1. monoclinic In<sub>4</sub>Al<sub>2</sub>N<sub>3</sub>P<sub>3</sub> [Cm, no. 8], neutral In vacancy defect (next to 1 N and 3 P), 36-site supercell: DFT-LDA density of states N(E) averaged over approximately E<sub>F</sub> ± 0.4 eV 0.133 states/eV per atom
2. Cu2ZrTe3 [C2/m], P substituting for Te (next to 2 Cu and 2 Zr), 1 in 12: N12 density of states N(E) averaged over approximately E<sub>F</sub> ± 0.4 eV 0.278 states/eV per atom
3. tetragonal YMnPt<sub>6</sub> [P4/mmm, no. 123]: r²SCAN density of states N(E) averaged over approximately E<sub>F</sub> ± 0.4 eV 0.674 states/eV per atom, spin polarisation in the vicinity of the Fermi level 7.85 %, maximum local spin moment 4.080 Bohr magnetons
4. LaYGa2 [P4/mmm], Sn substituting for Ga, 1 in 16: HSE density of states N(E) averaged over approximately E<sub>F</sub> ± 0.4 eV 0.387 states/eV per atom
5. triclinic Hf<sub>2</sub>Zr<sub>2</sub>N<sub>3</sub> [P-1, no. 2], N-site C (next to 2 Hf and 4 Zr), substituted fraction x = 1/12: r²SCAN density of states N(E) averaged over approximately E<sub>F</sub> ± 0.4 eV 0.351 states/eV per atom
6. rhombohedral Ta<sub>2</sub>Nb<sub>2</sub>V<sub>3</sub>C<sub>7</sub> [R-3m, no. 166]: GGA-PBEsol density of states N(E) averaged over approximately E<sub>F</sub> ± 0.4 eV 0.456 states/eV per atom
7. monoclinic Cs<sub>2</sub>TaF<sub>2</sub>Br<sub>4</sub> [C2/m, no. 12], neutral Ta self-interstitial, 36-site supercell: HSE density of states N(E) averaged over approximately E<sub>F</sub> ± 0.4 eV 0.235 states/eV per atom
8. tetragonal Ir<sub>3</sub>RhAl<sub>4</sub> [I4/mmm, no. 139], Al-site Ge, substituted fraction x = 1/16: SG4 density of states N(E) averaged over approximately E<sub>F</sub> ± 0.4 eV 0.411 states/eV per atom
9. rhombohedral AgBiTe<sub>2</sub> [R-3m, no. 166], Te-site Sb, substituted fraction x = 1/14: GGA-PBEsol density of states N(E) averaged over approximately E<sub>F</sub> ± 0.4 eV 0.300 states/eV per atom
10. hexagonal Sc<sub>8</sub>Se [P-62m, no. 189], neutral Sc vacancy defect (13-fold site), 27-site supercell: HSE density of states N(E) averaged over approximately E<sub>F</sub> ± 0.4 eV 0.719 states/eV per atom
11. tetragonal Pd<sub>12</sub>CuIn<sub>3</sub> [P4/mmm, no. 123], In-site Sn (site 1 of 2), substituted fraction x = 1/6: r2SCAN-L density of states N(E) averaged over approximately E<sub>F</sub> ± 0.4 eV 0.746 states/eV per atom
12. cubic ordered V<sub>3</sub>Sn<sub>0.5</sub>Ge<sub>0.5</sub> [Pm-3, no. 200]: rMGGAC density of states N(E) averaged over approximately E<sub>F</sub> ± 0.4 eV 1.242 states/eV per atom
13. orthorhombic YRu<sub>2</sub>CP [Cmcm, no. 63]: r²SCAN density of states N(E) averaged over approximately E<sub>F</sub> ± 0.4 eV 0.346 states/eV per atom
14. CaMg4Rh [Pmma]: OFR2 density of states N(E) averaged over approximately E<sub>F</sub> ± 0.4 eV 0.536 states/eV per atom
15. monoclinic Ti<sub>2</sub>GeWC<sub>4</sub> [Cm, no. 8]: r2SCAN+rVV10 density of states N(E) averaged over approximately E<sub>F</sub> ± 0.4 eV 0.305 states/eV per atom
16. rhombohedral Sc<sub>8</sub>P<sub>3</sub>S<sub>4</sub>O [R-3m, no. 166], P-site As, substituted fraction x = 1/6: GGA-PBEsol density of states N(E) averaged over approximately E<sub>F</sub> ± 0.4 eV 0.394 states/eV per atom
17. rhombohedral Co<sub>2</sub>Pt<sub>3</sub>Ni<sub>2</sub> [R3m, no. 160], Pt-site Au (next to 3 Ni and 9 Pt), doped with 8.33% gold: GGA-PBEsol density of states N(E) averaged over approximately E<sub>F</sub> ± 0.4 eV 1.237 states/eV per atom, spin polarisation in the vicinity of the Fermi level -58.83 %, total spin magnetic moment of the cell 22.8 Bohr magnetons, maximum local spin moment 1.905 Bohr magnetons
18. tetragonal CaIrAl<sub>4</sub>Si<sub>2</sub> [P4/mmm, no. 123]: r2SCAN+SOC density of states N(E) averaged over approximately E<sub>F</sub> ± 0.4 eV 0.198 states/eV per atom
19. hexagonal Nb<sub>3</sub>Hf<sub>3</sub>GeSi<sub>2</sub> [P-62m, no. 189]: GGA-PBEsol density of states N(E) averaged over approximately E<sub>F</sub> ± 0.4 eV 0.578 states/eV per atom
20. monoclinic Ni<sub>7</sub>Sn<sub>8</sub> [P2/m, no. 10], neutral Sn vacancy defect (next to 5 Ni and 1 Sn), 30-site supercell: GGA-PBEsol density of states N(E) averaged over approximately E<sub>F</sub> ± 0.4 eV 0.496 states/eV per atom
21. LaYRu4 [F-43m], neutral Ru vacancy, 24-atom cell: GGA-PBEsol density of states N(E) averaged over approximately E<sub>F</sub> ± 0.4 eV 1.286 states/eV per atom
22. orthorhombic HfZr<sub>2</sub>PtAu<sub>2</sub>Al<sub>3</sub> [Amm2, no. 38], Au-site In, substituted fraction x = 1/8: GGA-PBEsol density of states N(E) averaged over approximately E<sub>F</sub> ± 0.4 eV 0.405 states/eV per atom
23. trigonal CoS [P-3m1, no. 164], Co-site Fe, substituted fraction x = 1/18: AM05 density of states N(E) averaged over approximately E<sub>F</sub> ± 0.4 eV 0.887 states/eV per atom
24. rutile-type IrO<sub>2</sub>, Ir-site Re, substituted fraction x = 1/8: rMS-RPBEl density of states N(E) averaged over approximately E<sub>F</sub> ± 0.4 eV 0.458 states/eV per atom, spin polarisation in the vicinity of the Fermi level -4.39 %, maximum local spin moment 0.508 Bohr magnetons